Simulation summary

* Al₅As₅InP (space group Cm): PBEsol hole eff. mass (directional harmonic avg.) 0.223 m_e
* IrMn₃, thin (0001)-oriented layer, ≈8 Å thick, Mn → Al substitution at the outermost Mn sites: PBE work function 4.6 eV
* ilmenite-type magnesium metagermanate (space group R3̄), (0001) surface plane, t_film = 13.8 Å: PBEsol ionisation energy 5.8 eV
* In₄SSeTe₂ (space group Pm): PBE+D3(BJ) lowest zone-centre optic mode frequency (negative when imaginary) 36.25 1/cm
* C₆Ta₄TiW (space group C2/m): SevenNet-0 (machine-learned potential) K0 312 GPa
* GeSb2Te4 (space group R3m), sheet, 1 layer: rev-vdW-DF2 (remark: doubtful) ionisation energy 4.7 eV
* ordered PdTe₀.₅S₁.₅ (space group P2₁): PW91 (remark: doubtful: it includes the strain energy of another functional's geometry) mixing energy relative to PdTe₂ and PdS₂ in the Pa3̄ structure 100.0 meV atom⁻¹
* O₉Pb₃Ti₂Zr (space group Pm), Tl dopant on a Pb site (TlPb) (8-fold site), 1 of 6 replaced: PBEsol unit cell dimension a 5.776 angstrom, length of lattice vector b 3.957 angstrom, unit cell dimension c 8.942 angstrom, avg. dopant–NN distance (8 neighbors) 2.714 angstrom, lattice volume change on a per-atom basis -0.393 %
* MgTe3 (space group P-421m), (100) surface, 15.5 Å film: HSE06 (remark: doubtful: the cells may differ in a second way, such as a distortion that only some of them made, so their differences needn't come from the stated change) theoretical min. direct gap 0.642 eV
* KCrS₂ (potassium chromium disulfide) (space group R3̄m), (112̄0) surface plane, t_film = 7.2 Å: LDA electron affinity (EA) 3.3 eV
* β′-AgCd, (110) surface plane, t_film = 4.7 Å: PBEsol work function 4.2 eV
* anti-NiAs-type niobium nitride, (101̄0) surface plane, t_film = 10.2 Å: PBE (remark: doubtful: it includes the strain energy of another functional's geometry) surface energy 2.3 J/m2